Computed values

When Ti2NbIr2Ni [Pmma, orthorhombic] is calculated with PBE, the E_form is -0.61 eV per atom.
When Ta2Nb3TiC6 [Pm] is calculated with r2SCAN+rVV10 (remark: doubtful: it includes the strain energy of another functional's geometry), the E_form is -0.80 eV per atom.
When ordered AlAs0.5P0.5 [F-43m, cubic] is calculated with PET-OMAD-S (machine-learned potential), the E_form is -0.49 eV per atom.
We ran RPBE on Y2TaNbO8 [C2, monoclinic] (remark: doubtful: it includes the strain energy of another functional's geometry) and found that its E_form is -3.05 eV per atom.
When Li2SrCdSb2 [Pmc21, orthorhombic] is calculated with PET-MAD-S 1.6 (machine-learned potential), the E_form is -0.79 eV per atom.
We ran r2SCAN on Li2TaNbO6 [R-3, rhombohedral] (remark: doubtful: it includes the strain energy of another functional's geometry) and found that its E_form is -2.82 eV per atom.
When La2FeAlO6 [P4/mmm, tetragonal] is calculated with LDA (remark: doubtful: it includes the strain energy of another functional's geometry), the E_form is -3.17 eV per atom.
We ran rev-vdW-DF2 on ZrSi3C4 [Pmm2, orthorhombic] and found that its E_form is 0.55 eV per atom.
When Sc2AlN3 [C2/c, monoclinic] is calculated with MACE-MPA-0 (machine-learned potential), the E_form is -1.63 eV per atom.
We ran PBE on Ba2TiSnO6 [P4/mmm, tetragonal] and found that its E_form is -2.61 eV per atom.
We ran r2SCAN+rVV10 on HfZrTi2Re8 [P3m1] (remark: doubtful: it includes the strain energy of another functional's geometry) and found that its E_form is -0.32 eV per atom.
When Ti2AlAs3 [P-6m2, hexagonal] is calculated with PET-OMat-S (machine-learned potential), the E_form is -0.57 eV per atom.
We ran rSCAN on Pb5CdS4Se2 [C2/m, monoclinic] (remark: doubtful: it includes the strain energy of another functional's geometry) and found that its E_form is -0.65 eV per atom.
When Mg2ZnO3 [Immm, orthorhombic] is calculated with PBEsol (remark: doubtful: it includes the strain energy of another functional's geometry), the E_form is -2.43 eV per atom.
When ordered CdS0.5Se0.5 [P3m1, trigonal] (ordered P3m1 structure with 17% unlike-atom pairs) is calculated with MACE-MPA-0 (machine-learned potential), the E_form is -0.64 eV per atom.
We ran PBE on Li3AuI4 [I4/mmm, tetragonal] and found that its E_form is -0.94 eV per atom.
We ran PET-OMat-S (machine-learned potential) on Ag3CuAu2Sn2 [Amm2, orthorhombic] and found that its E_form is -0.02 eV per atom.
We ran PET-OMat-S+D3(BJ) (machine-learned potential) on ordered GaTe0.5Se0.5 [Cm, monoclinic] and found that its E_form is -0.42 eV per atom.
We ran MS2 on GaAlSbAs [R3m, rhombohedral] and found that its E_form is -0.31 eV per atom.
When B4N3P [P-6m2, hexagonal] is calculated with r2SCAN+D3(BJ), the E_form is -0.30 eV per atom.
When LiInBr4 [Cmmm, orthorhombic] is calculated with SevenNet-0+D3(BJ) (machine-learned potential), the E_form is -1.28 eV per atom.
We ran SevenNet-l3i5 (machine-learned potential) on MoReC2Te2 [P2/m, monoclinic] (remark: doubtful: it relaxed to a cell whose proportions differ from the given one's by over 8%) and found that its E_form is 0.71 eV per atom.
We ran r2SCAN on BaLuAl4Ge4 [P2/m, monoclinic] (remark: doubtful: it includes the strain energy of another functional's geometry) and found that its E_form is -0.40 eV per atom.
We ran PBEsol on Ru2Ni2GeSi3 [Pm, monoclinic] and found that its E_form is -0.53 eV per atom.